Computed values

formula	space group	method	result
chromium manganese nitride CrMn3N	Pmn21	r2SCAN	Cr 3d partial density of states at the Fermi level per eV per Cr atom 0.61; Mn 3d partial density of states at the Fermi level per eV per Mn atom 0.52; N 2p partial density of states at the Fermi level per eV per N atom 0.078
Mg-Cu-Al compound Mg17CuAl11	Cm	r2SCAN	Cu 3d partial density of states at the Fermi level per eV per Cu atom 0.070; Al 3p partial density of states at the Fermi level per eV per Al atom 0.30